Within DD-RSH-CAM, Be_Ti in rutile titanium dioxide is found to have a distance from the Be atom to its nearest neighbour, O (charge +2) of 1.60 Å, a displacement of the Be atom from the lattice site (charge +2) of 0.86 Å, a distance from the Be atom to its nearest neighbour, O (charge +1) of 1.62 Å, a displacement of the Be atom from the lattice site (charge +1) of 0.85 Å, a distance from the Be atom to its nearest neighbour, O (charge -2) of 1.56 Å and a displacement of the Be atom from the lattice site (charge -2) of 1.11 Å.
Within r²SCAN, wurtzite GaN with 12.5% Li and 25% Hf on the cation sublattice (fully relaxed, single Ga30Hf12Li6N48 SQS) (remark: not checked against measurements) is found to have a longitudinal sound speed along c at open circuit of 5.44 km/s.
CaTl3 (space group Pm-3m) was studied in PBEsol + Boltzmann transport with electron-phonon scattering (remark: the same calculation in r2SCAN missed its lab check on Hall coefficients for a constant mean free path), where its ordinary weak-field Hall coefficient at 295 K (negative if electron-like) equals -0.512 ×10⁻¹⁰ m³/C and its phonon-limited Hall mobility at 295 K equals 3.4 cm²/(V s).
atomic F adsorbed on amorphous SiO2 with 4.1 Si-CH3 per nm² (coverage 0.69 per nm², reacted: on 1 Si, CH3 came loose from the slab, and in the surface 1 Si-C bond opened) was studied in HSE06-D3//r2SCAN+rVV10 (remark: not checked against measurements; one small patch, and a learned potential made the glass; other products may be lower), where its reactive adsorption energy from the gas (negative if exothermic) equals -3.01 eV.
An O atom (neighbours Ga at 1.82 Å (which has 4 O), Zn at 1.97 Å (3 O), Zn at 1.98 Å (4 O); 2.76 Å from the defect) at interstitial H (charge -1; as H on metal; nearest metals Zn at 1.7 Å, Zn at 1.9 Å, Ga at 2.4 Å, Ga at 3.2 Å and Zn at 3.3 Å) in amorphous GaZnO_x (Ga/Zn = 1/1) was studied in HSE06 on r2SCAN geometries (remark: such values missed their lab check; a learned potential made the glass; usually not the lowest form at this charge), where its quadrupole coupling C_Q of ¹⁷O equals 4.04 MHz and its field-gradient asymmetry η equals 0.46.
Within HISS, missing N atom near the interface of an Al2O3 film on Al0.25Ga0.75N(0001) (6.1 Å into the Al0.25Ga0.75N from interface 2, the N face, (000-1), of Al0.25Ga0.75N against Al2O3, at a site bonded to 1 Al + 3 Ga, Fermi level at the VBM of Al0.25Ga0.75N, against N2 molecules) (remark: one site in one model; not checked against measurements) is found to have a formation energy (charge +3) of -0.73 eV, a formation energy (charge +2) of 0.29 eV, a formation energy (charge +1) of 1.26 eV, a formation energy (charge 0) of 5.11 eV and a formation energy (charge -1) of 9.18 eV.
Within r2SCAN+rVV10, wurtzite AlN with 12.5% Be and 12.5% Ti on the cation sublattice (fully relaxed, single Al36Be6Ti6N48 SQS) is found to have an effective coordination number of Al of 4.0, a mean bond length of Al of 1.885 Å, an effective coordination number of Ti of 3.9, a mean bond length of Ti of 1.914 Å, an effective coordination number of Be of 3.9 and a mean bond length of Be of 1.815 Å.
Within transition-state theory on r2SCAN+rVV10, the reaction Si-H + HF → Si-F + H2 of one molecule with one Si-H bond in SiN:H (amorphous, H content 20 at.%, model Si44N62H26) (H bound to 1 Si is displaced from Si with 1 H and 3 N ligands, at a single representative 1.49 Å bond) (remark: not checked against measurements; the glass is a bond-switching model; no tunnelling or back reaction) is found to have a log10 of the prefactor in s⁻¹ (including the zero-point term, 25 °C) of 14.2, a log10 of the rate constant in s⁻¹ (once the molecule is beside the bond, 400 °C) of -0.9, a log10 of the rate per bond in s⁻¹ (in equilibrium with the gas at 1 bar, 400 °C) of -4.0, a log10 of the prefactor in s⁻¹ (including the zero-point term, 400 °C) of 13.3, a log10 of the rate constant in s⁻¹ (once the molecule is beside the bond, 900 °C) of 4.9 and a log10 of the rate per bond in s⁻¹ (in equilibrium with the gas at 1 bar, 900 °C) of 0.4.
Within B2GP-PLYP-D3(BJ)//ωB97X-D3(BJ), the gas-phase dissociative electron attachment e⁻ + H2S → SH⁻ + H (remark: not checked against measurements) is found to have a thermochemical threshold energy at 0 K of 1.55 eV.
Within transition-state theory on rev-vdW-DF2//r2SCAN+rVV10, the reaction AsH* → As* + H* (decomposition of an adsorbed fragment; the group's H moves to a surface Si atom that is two bonds from its site) bridging the two atoms of one dimer (Si and Si) on otherwise unpassivated Si(001)-(2×1) (2.36 nm² simulation cell) (remark: r2SCAN+rVV10 missed its lab check on barriers; a spin crossing wasn't calculated; the path was followed in a higher electronic state) is found to have a log10 of the rate constant of crossing the barrier in s⁻¹ (400 °C) of 7.9, a log10 of the rate constant of crossing the barrier in s⁻¹ (600 °C) of 9.0, a log10 of the rate constant of crossing the barrier in s⁻¹ (800 °C) of 9.7 and a log10 of the rate constant of crossing the barrier in s⁻¹ (1000 °C) of 10.2.
A C atom (in C3H9Si; bonded to 3 H and Si; one of 3 alike) of the adsorbed product of the step SiMe3(NMe2) → SiMe3* + NMe2* on bare Pt(111) (coverage 0.94 per nm²) was studied in r2SCAN ΔSCF on r2SCAN+rVV10 geometries (remark: its lab check passed, but had no case like this; the program warned about the relaxation's electronic state; the product may have lower forms), where its core-level C 1s binding energy (from the Fermi level, calibrated to one measured line) equals 283.12 eV.
one In atom on free-standing monolayer h-BN with a single B vacancy, at 2% biaxial tension was studied in HSE06+rVV10 on r2SCAN+rVV10 geometries (remark: not checked against measurements), where its barrier to pass through the sheet from where it lands equals 0.63 eV.
the reaction Al(CH3)2Cl* → Al(CH3)Cl* + CH3* on Al/Co-terminated CoAl(110) precovered with 1.9 (EtCp) per nm² (periodic surface cell of 1.6 square nanometres) was studied in rev-vdW-DF2 (remark: this method missed its lab check on clean surfaces' barriers), where its energy of the transition state relative to the gas-phase reactant equals -1.24 eV.
Within r2SCAN+rVV10, polar orthorhombic (Pca21) HfO2 ((011) film at 0% biaxial strain, uniform polarization reversal with the polar and spacer layers swapping roles) (remark: this method missed its lab check; real films switch at far lower fields) is found to have an intrinsic coercive field from the path's steepest slope (forward) of 19.3 MV/cm and an intrinsic coercive field from the path's steepest slope (backward) of 19.4 MV/cm.
An In atom (bonded to 5 O; 3.88 Å from the defect) at an O vacancy (charge +2; the missing O was bonded to 3 In; nearest metals In at 2.3 Å, In at 2.5 Å, In at 2.7 Å, In at 3.2 Å and Ga at 3.5 Å) in amorphous phase of InGaZnO4 (270 K/ps quench) was studied in r²SCAN (remark: not checked against measurements; a learned potential made the glass; without the cell's charged background, about 0.2 eV higher per unit of positive charge; with the core hole its sign may differ), where its initial-state In 1s binding-energy shift (relative to its element's mean in the defect-free film) equals 0.19 eV and its initial-state In 1s binding-energy shift (relative to the same atom without the defect) equals -0.08 eV.
the reaction SiH3Cl* → SiH3* + Cl* on Si-terminated ZrSi2(021) (axes c < a < b) was studied in harmonic transition-state theory on optB88-vdW//rev-vdW-DF2 (remark: the same calculation in rev-vdW-DF2 missed its lab check on barriers; DFT didn't follow the whole path), where its log10 of the forward rate constant in s⁻¹ (200 °C) equals 10.4, its log10 of the forward rate constant in s⁻¹ (300 °C) equals 10.7, its log10 of the forward rate constant in s⁻¹ (400 °C) equals 10.9, its log10 of the backward rate constant in s⁻¹ (300 °C, per site at unit coverages) equals -1.6 and its log10 of the reaction probability per collision from the gas (300 °C) equals -1.0.
The reaction B-O + H2 → B-H + H-O of one molecule with one B-O bond in borophosphosilicate glass (Si28B6P4O75, B:P:Si = 3:2:14) (at a single typical bond 1.37 Å long, where the attacked boron has 3 B–O bonds and the leaving oxygen has 1 O–B and 1 O–Si bonds 138° apart) was studied in rev-vdW-DF2 on r2SCAN+rVV10 geometries (remark: not checked against measurements; the glass is a bond-switching model), where its energy of the molecule beside the bond before it reacts (relative to the free gas and the empty glass) equals -0.06 eV.
the decomposition of CHOH* into HCO* and H* over Ni/Si-terminated NiSi(010) (lattice constants ordered b < a < c) was studied in r2SCAN+rVV10//rev-vdW-DF2 (remark: not checked against measurements), where its reaction energy (each species adsorbed separately) equals -0.89 eV.
Within B3LYP-D4/C-PCM, the aqueous cleavage of the Si-O bond of Si(OSiH3)2(OH)-OSiH3 (a cluster model of SiO2) by HF with HCl (3 further explicit waters, etchant at 1 mol/L, its parts already together, associative path) (remark: this method missed its lab check) is found to have a Gibbs energy rise at 25 °C (between the two points that set ωB97M-V's barrier) of 74.1 kJ/mol.
an adlayer of iPr-dad on Si-terminated NiSi2(111) (1.54 nm² cell, iPr-dad: 1,4-diisopropyl-1,4-diazabutadiene) was studied in RPBE//rev-vdW-DF2 (remark: not checked against measurements; the surface itself rearranges; a forced packing, past saturation), where its mean adsorption energy per adsorbate (negative if bound) (2.6 per nm²) equals 1.50 eV and its mean adsorption energy per adsorbate (negative if bound) (3.3 per nm²) equals 3.34 eV.
the gas-phase ion-pair formation e⁻ + CrF4 → CrF3⁺ + F⁻ + e⁻ was studied in r2SCAN-D4//ωB97X-D3(BJ) (remark: not checked against measurements), where its thermochemical threshold energy at 0 K equals 11.91 eV.
Within scalar-relativistic LDA, an isolated neutral Ru–Pb atom pair (lowest-energy electronic solution found, classical scattering integral over the repulsive part of the pair potential, energy as ECM) (remark: not checked against measurements) is found to have a momentum-transfer cross section (at 100 eV) of 5.59 Å², a momentum-transfer cross section (at 300 eV) of 3.67 Å², a momentum-transfer cross section (at 1000 eV) of 2.11 Å² and a momentum-transfer cross section (at 3000 eV) of 1.19 Å².
Within r²SCAN, O_i in monoclinic zirconia (space group #14) (charge +2, C1 symmetry, local vibrational mode: the only one) (remark: its lab check passed, but had no case like this; may lie within the host's longitudinal optical band) is found to have an isotope shift of the harmonic wavenumber (¹⁸O in place of ¹⁶O at the defect's O) of -23.0 cm-1.
Within scalar-relativistic PBE0, an isolated neutral Be–P atom pair (lowest-lying state found, measured from the free-atom dissociation limit) (remark: not checked against measurements) is found to have an interaction energy (0.07 Å apart) of 7856.8 eV, an interaction energy (0.1 Å apart) of 4682.0 eV, an interaction energy (0.125 Å apart) of 3294.7 eV, an interaction energy (0.15 Å apart) of 2436.5 eV, an interaction energy (0.2 Å apart) of 1484.9 eV and an interaction energy (0.25 Å apart) of 996.9 eV.